HSE06 on r²SCAN geometries gives an O atom (bonded to 2 Ga; 3.41 Å from the defect) at interstitial H (charge -1; as a hydroxyl; nearest metals Ga at 2.5 Å, In at 2.7 Å, In at 2.8 Å, In at 3.0 Å and Ga at 3.0 Å) in amorphous multicomponent oxide with In, Ga and Zn cations in a mole ratio of 2:3:1 (remark: such values missed their lab check; a learned potential made the glass; it may ionize in a larger cell; metals trap two of the electrons, and in HSE06 such forms are almost never as stable as charge +1) a quadrupole coupling C_Q of ¹⁷O of -5.95 MHz.
DFT (r2SCAN) predicts that an O atom (bonded to 3 Ga; 3.91 Å from the defect) at interstitial H (charge +1; as a hydroxyl; nearest metals Ga at 2.4 Å, Ga at 2.4 Å, Zn at 2.4 Å, Ga at 2.8 Å and Zn at 3.1 Å) in amorphous multicomponent oxide with In, Ga and Zn cations in a mole ratio of 1:4:1 (remark: such values missed their lab check; a learned potential made the glass) has a quadrupole coupling C_Q of ¹⁷O of 4.43 MHz and a field-gradient asymmetry η of 0.63.
LAK on r²SCAN geometries gives an O atom (bonded to 3 Ga; 3.52 Å from the defect) at an O vacancy holding two H (charge +2; as one H on metal and a hydroxyl; the missing O was bonded to 3 Ga; nearest metals Ga at 2.0 Å, Ga at 2.1 Å, Ga at 2.3 Å, Ga at 2.8 Å and Ga at 3.1 Å) in amorphous indium gallium oxide with an atomic In:Ga ratio of 1:2 (remark: such values missed their lab check; a learned potential made the glass) a quadrupole coupling C_Q of ¹⁷O of 6.04 MHz.
HSE06 on r²SCAN geometries gives an O atom (bonded to 3 In; 3.02 Å from the defect) at an O vacancy (charge +2; the missing O was bonded to 1 In and 2 Zn; nearest metals In at 2.2 Å, Zn at 2.7 Å, Zn at 2.8 Å, Zn at 2.8 Å and Zn at 3.0 Å) in amorphous multicomponent oxide with In, Ga and Zn cations in a mole ratio of 5:1:6 (remark: such values missed their lab check; a learned potential made the glass; includes a lasting rearrangement of the glass) a quadrupole coupling C_Q of ¹⁷O of 5.67 MHz.
LAK on r²SCAN geometries gives an O atom (bonded to 3 Ga at 1.86 to 1.91 Å) in amorphous Ga-Zn oxide (Ga:Zn = 2:1) (defect-free, quenched sample 3) (remark: such values missed their lab check; a learned potential made the glass) a quadrupole coupling C_Q of ¹⁷O of 4.97 MHz.
LAK on r²SCAN geometries predicts that an O atom (bonded to 3 In and 1 Ga; 3.49 Å from the defect) at an O vacancy holding one H (charge -1; as H on metal; the missing O was bonded to 1 In and 2 Ga; nearest metals Ga at 1.7 Å, In at 1.9 Å, Ga at 2.1 Å, Ga at 3.1 Å and Ga at 3.6 Å) in amorphous indium gallium oxide with an atomic In:Ga ratio of 1:5 (remark: such values missed their lab check; a learned potential made the glass; metals trap two of the electrons, and in HSE06 such forms are almost never as stable as charge +1) has a quadrupole coupling C_Q of ¹⁷O of 2.38 MHz.
DFT (r2SCAN) predicts that an O atom (bonded to 1 In and 2 Zn; 3.85 Å from the defect) at an O vacancy with one H 3.6 Å away (charge -1; as H on metal; the missing O was bonded to 1 In and 3 Zn; the metals nearest to the vacant site are In at 2.0 Å, Zn at 2.1 Å, In at 2.4 Å, In at 2.6 Å and Zn at 3.1 Å) in amorphous indium zinc oxide with an atomic In:Zn ratio of 1:1 (remark: such values missed their lab check; a learned potential made the glass; it may ionize in a larger cell; metals trap two of the electrons, and in HSE06 such forms are almost never as stable as charge +1) has a quadrupole coupling C_Q of ¹⁷O of 2.18 MHz and a field-gradient asymmetry η of 0.62.
HSE06 on r²SCAN geometries gives an O atom (bonded to 1 Ga and 2 Zn; to 2 Ga and 1 Zn without the defect; 3.28 Å from the defect) at an O vacancy holding two H (charge 0; as two H on metals; the missing O was bonded to 2 Ga and 1 Zn; nearest metals Ga at 1.8 Å, Zn at 2.0 Å, Zn at 3.0 Å, Zn at 3.1 Å and Ga at 3.2 Å) in amorphous gallium zinc oxide with an atomic Ga:Zn ratio of 1:1 (remark: such values missed their lab check; a learned potential made the glass; includes a lasting rearrangement of the glass) a quadrupole coupling C_Q of ¹⁷O of -5.15 MHz.
r²SCAN with semicore states predicts that an O atom (bonded to 1 Ga and 3 Zn at 1.92 to 2.07 Å) in amorphous gallium zinc oxide with an atomic Ga:Zn ratio of 1:2 (defect-free, melt-quenched sample 6) (remark: such values missed their lab check; a learned potential made the glass) has a quadrupole coupling C_Q of ¹⁷O of -2.16 MHz.
LAK on r²SCAN geometries gives an O atom (bonded to 1 In, 1 Ga and 1 Zn; 3.07 Å from the defect) at interstitial H (charge +1; as a hydroxyl; nearest metals Ga at 2.3 Å, Zn at 2.3 Å, Zn at 2.7 Å, Ga at 2.8 Å and In at 3.0 Å) in reduced-density amorphous InGaZnO$_4$ (ρ = 5.53 g cm⁻³) (remark: such values missed their lab check; a learned potential made the glass) a quadrupole coupling C_Q of ¹⁷O of 5.13 MHz.
HSE06 on r²SCAN geometries gives an O atom (bonded to 1 In and 2 Ga; 3.81 Å from the defect) at an O vacancy (charge +2; the missing O was bonded to 2 Ga and 1 Zn; nearest metals Zn at 2.1 Å, Ga at 2.3 Å, Ga at 2.9 Å, Ga at 3.0 Å and Zn at 3.7 Å) in amorphous In-Ga-Zn oxide (In:Ga:Zn = 1:2:1) (remark: such values missed their lab check; a learned potential made the glass) a quadrupole coupling C_Q of ¹⁷O of 6.08 MHz.
r²SCAN with semicore states gives an O atom (bonded to 3 Ga at 1.84 to 1.99 Å) in amorphous Ga-Zn oxide (Ga:Zn = 5:1) (defect-free, quenched sample 7) (remark: such values missed their lab check; a learned potential made the glass) a quadrupole coupling C_Q of ¹⁷O of 5.20 MHz.
DFT (r2SCAN) gives an O atom (bonded to 4 In; 2.82 Å from the defect) at interstitial H (charge -1; as a hydroxyl; nearest metals In at 2.5 Å, In at 2.7 Å, In at 2.8 Å, In at 2.9 Å and In at 2.9 Å) in amorphous In2O3 (remark: such values missed their lab check; a learned potential made the glass; it may ionize in a larger cell; metals trap two of the electrons, and in HSE06 such forms are almost never as stable as charge +1; includes a lasting rearrangement of the glass) a quadrupole coupling C_Q of ¹⁷O of -1.73 MHz and a field-gradient asymmetry η of 0.57.
r²SCAN with semicore states gives an O atom (bonded to 3 In and 1 Zn at 2.03 to 2.24 Å) in amorphous indium zinc oxide with an atomic In:Zn ratio of 5:1 (defect-free, melt-quenched sample 7) (remark: such values missed their lab check; a learned potential made the glass) a quadrupole coupling C_Q of ¹⁷O of 2.78 MHz.
HSE06 on r²SCAN geometries predicts that an O atom (bonded to 2 In and 1 Zn; to 2 In and 2 Zn without the defect; 3.03 Å from the defect) at an O vacancy (charge 0; the missing O was bonded to 3 In and 1 Zn; nearest metals In at 1.2 Å, In at 2.2 Å, In at 2.4 Å, Zn at 2.6 Å and In at 3.6 Å) in amorphous indium zinc oxide with an atomic In:Zn ratio of 2:1 (remark: such values missed their lab check; a learned potential made the glass; it may ionize in a larger cell) has a quadrupole coupling C_Q of ¹⁷O of 5.21 MHz.
LAK on r²SCAN geometries gives an O atom (bonded to 2 In, 1 Ga and 1 Zn at 1.97 to 2.40 Å) in amorphous In-Ga-Zn oxide (In:Ga:Zn = 2:1:2) (defect-free, quenched sample 5) (remark: such values missed their lab check; a learned potential made the glass) a quadrupole coupling C_Q of ¹⁷O of 2.29 MHz.